Computed values

1. TaPd5 (space group P2/m, #10): DFT (PBEsol) calculated bandgap energy 0.0 eV
2. Ga3NP2 (space group Pmm2): DFT (PBEsol) calculated bandgap energy 0.0 eV
3. CaZrO3 (space group Pm-3m), on the lattice of CaGeO3: HISS calculated bandgap energy 5.8 eV
4. Ba2GeO4 (dibarium germanate) (space group Fddd, #70), on the lattice of Ba2SiO4: HSE06 hybrid DFT calculated bandgap energy 5.5 eV
5. CsBrF2 (space group Pnnm, #58): DD-r²SCANH calculated bandgap energy 8.0 eV
6. BaZn (space group Cmcm): r2SCAN meta-GGA calculated bandgap energy 0.0 eV
7. CsLuSeTe (space group R3m): HSE06 hybrid DFT calculated bandgap energy 2.2 eV
8. LiAgZnGeTe4 (space group I-4, #82): r2SCAN meta-GGA calculated bandgap energy 0.4 eV
9. Y2Lu2O (space group P4/mmm, #123): HSE06 hybrid DFT calculated bandgap energy 0.0 eV
10. TaVGa2 (space group Amm2, #38), -0.8% biaxial strain in the (001) plane: r²SCAN+SOC calculated bandgap energy 0.0 eV
11. ordered GaTe0.5S0.5 (space group P63mc, #186), at 1 GPa: DD-r²SCANH calculated bandgap energy 1.7 eV
12. FePd5 (space group P-62m, #189): HSE06 hybrid DFT calculated bandgap energy 0.0 eV